Simulation summary

| crystal | space group | method | remark | energy relative to the ordered Cmmm structure [meV/atom] |
|---|---|---|---|---|
| ordered GaSb0.5As0.5 | No. 46 | HSE06 | doubtful: it includes the strain energy of another functional's geometry | 16.46 |
| MgLi2I4 | No. 10 | HSE12 | doubtful: it includes the strain energy of another functional's geometry | 56.59 |